Calculated properties

Within rev-vdW-DF2, Ru(CH2CHCHCH2)(PhEt) adsorbed on Ru(0001) precovered with 7.5 CO per nm² (1.59 nm² cell, PhEt: ethylbenzene) (remark: an adsorbate's ring lies on the surface, and has nearly left its metal; an adsorbed state may be short-lived) is found to have a q$_{ads}$ (Bader) of 0.25 e, a Δφ on adsorption of -1.01 eV and a harmonic ν$_{max}$ of the adsorbate of 3157 cm^-1. Within rev-vdW-DF2, atomic B adsorbed on Rh(100) is found to have a q$_{ads}$ (Bader) of 0.17 e, an adsorption-induced work function change at a coverage of one adsorbate per 1.16 nm² of 0.08 eV and a harmonic ν$_{max}$ of the adsorbate of 569 cm^-1. Within rev-vdW-DF2, SiH3Cl adsorbed on Si-terminated Mo3Si(110) precovered with 3.0 CO per nm² (1.35 nm² cell) is found to have a q$_{ads}$ (Bader) of -0.40 e, a Δφ on adsorption of 0.08 eV and a harmonic ν$_{max}$ of the adsorbate of 2142 cm^-1.